Si(110), with one H on each top Si atom, etch step (*Si)(*SiH)SiBr2 + Br2(g) → (*SiH)SiBr3 + *SiBr (Br2 breaking the Si-Si back bond; once the site has reacted with 1 HBr), 1.25 nm² cell; r2SCAN+rVV10 (remark: its k-points omit Γ, so the gap may be too wide); vacuum-aligned HOMO level of the starting slab -5.57 eV; slab conduction band minimum (CBM) including surface states, relative to vacuum, before reaction -3.58 eV
amorphous SiO2 with 4.1 OH per nm², reaction O-H* + O-Ti(C5Me5)(OMe)2* → (O)2Ti(C5Me5)(OMe)* + MeOH (later ligand exchange; following O-H* + Ti(C5Me5)(OMe)3 → O-Ti(C5Me5)(OMe)2* + MeOH; the grafted Ti is bonded to one O of the surface), 1.45 nm² cell; r2SCAN+rVV10 (remark: may be largely strain; one patch of a glass that a learned potential made); highest occupied level of the slab relative to the vacuum level after the reaction and removal of any gaseous product -5.72 eV; E_LUMO of the reacted slab vs. vacuum (any gas-phase product removed) -2.37 eV; change in slab dipole per cell along the outward normal from before to after the step, once any volatile product has left 0.01 e Å
monolayer MoSe2, etch step F2(g) → 2 F (together on 1 Se) (F2 breaking its F-F bond), 1.51 nm² cell; r2SCAN+rVV10 (remark: its k-points omit Γ, so the gap may be too wide); vacuum-aligned HOMO level of the starting slab -5.63 eV; slab conduction band minimum (CBM) including surface states, relative to vacuum, before reaction -3.97 eV
clean La2O3(0001) (hexagonal polymorph), etch step *OH + *OH → *O + H2O(g) (H2O forming from OH and a neighbouring OH; once the site has reacted with 2 HCl), 1.20 nm² cell; r2SCAN+rVV10 (remark: the initial surface may have a lower form); vacuum-aligned HOMO level of the starting slab -5.94 eV; slab conduction band minimum (CBM) including surface states, relative to vacuum, before reaction -1.84 eV
Ge(111), with one H on each top Ge atom, etch step (*Ge)SiBr3 → *GeBr + SiBr2(g) (SiBr2 leaving), 1.25 nm² cell; r2SCAN+rVV10 (remark: its k-points omit Γ, so the gap may be too wide); vacuum-aligned HOMO level of the starting slab -4.95 eV; slab conduction band minimum (CBM) including surface states, relative to vacuum, before reaction -3.46 eV; highest occupied energy level of the slab relative to vacuum after the reaction step and removal of any gaseous product -4.98 eV; E_LUMO − E_vac of the slab (after the step, any gaseous product desorbed) -3.49 eV
hydrogen-terminated Si(001)-2×1 surface with an in-plane strain of −1.5%, neutral In atom on Si's site, 2.29 nm² cell; r2SCAN+rVV10 (remark: its k-points omit Γ, so the gap may be too wide); highest occupied level of the slab (with In in the fourth atomic layer (between the dimer rows), relative to vacuum) -4.86 eV; lowest unoccupied level of the slab (with In in the fourth atomic layer (between the dimer rows), relative to vacuum) -4.73 eV; highest occupied level of the slab (with In in the fourth atomic layer (under a dimer row), relative to vacuum) -4.88 eV; lowest unoccupied level of the slab (with In in the fourth atomic layer (under a dimer row), relative to vacuum) -4.78 eV
hydrogen-terminated Si(001)-2×1 surface with an in-plane strain of −3.0%, neutral S atom on Si's site, 2.22 nm² cell; r2SCAN+rVV10 (remark: a carrier lies partly on the slab's underside; its k-points omit Γ, so the gap may be too wide); highest occupied level of the slab (with S in the fourth atomic layer (under a dimer row), relative to vacuum) -3.83 eV; lowest unoccupied level of the slab (with S in the fourth atomic layer (under a dimer row), relative to vacuum) -3.62 eV; highest occupied level of the slab (with S in the sixth atomic layer, relative to vacuum) -3.96 eV; lowest unoccupied level of the slab (with S in the sixth atomic layer, relative to vacuum) -3.73 eV
β-Si3N4(0001) with 6.0 NH2 and 6.0 NH per nm², etch step (*N)2(*NH)Si(OH) + H2O(g) + NH3(g) → (*N)(*NH)Si(OH)2 + *NH + NH3(g) (H2O breaking the Si-N back bond (to *N), with NH3 as the proton's relay), 1.50 nm² cell; r2SCAN+rVV10; vacuum-aligned HOMO level of the starting slab -4.49 eV; slab conduction band minimum (CBM) including surface states, relative to vacuum, before reaction -0.58 eV; highest occupied energy level of the slab relative to vacuum after the reaction step and removal of any gaseous product -4.24 eV; E_LUMO − E_vac of the slab (after the step, any gaseous product desorbed) -0.56 eV
bare α-Al2O3(0001), reaction AlMe2(OiPr) → AlMe(OiPr)* + Me* (dissociative adsorption), 1.37 nm² cell; r2SCAN+rVV10; vacuum-referenced highest occupied level of the unreacted slab -6.70 eV; lowest unoccupied orbital energy of the unreacted slab on the vacuum scale -1.34 eV; change in the cell's outward dipole with the products adsorbed, from the surface before the step 0.36 e Å
pristine InP(110), reaction SiH4(g) → SiH3* + H* (dissociative adsorption; SiH3 goes to the P atom and H to the In atom) at two top atoms that face each other across a trough (bare In and bare P), 1.47 nm² cell; r2SCAN+rVV10 (remark: its k-points omit Γ, so the gap may be too wide); vacuum-referenced highest occupied level of the unreacted slab -5.61 eV; lowest unoccupied orbital energy of the unreacted slab on the vacuum scale -3.66 eV
Si0.5Ge0.5(100)(2×1) with two H per dimer (one on each atom), etch step (*Ge)2(*SiH)Ge• + CCl4(g) → (*Ge)2(*SiH)GeCl + CCl3(g) (the dangling bond taking Cl from CCl4), 1.22 nm² cell; r2SCAN+rVV10 (remark: its k-points omit Γ, so the gap may be too wide; one random arrangement of the alloy); vacuum-aligned HOMO level of the starting slab -4.99 eV; slab conduction band minimum (CBM) including surface states, relative to vacuum, before reaction -4.10 eV; highest occupied energy level of the slab relative to vacuum after the reaction step and removal of any gaseous product -5.39 eV
hydroxylated MgO(111), with 13.1 bridging OH per nm², reaction O-H* + O-Mg(OH)* → (O)2Mg* + H2O (condensation; following O-H* + MgCp2 → O-Mg(C5H5)* + CpH and then O-Mg(C5H5)* + H2O → O-Mg(OH)* + CpH; the grafted Mg is bonded to one O and two OH of the surface), 0.91 nm² cell; r2SCAN+rVV10; vacuum-referenced highest occupied level of the unreacted slab -5.06 eV; lowest unoccupied orbital energy of the unreacted slab on the vacuum scale -1.82 eV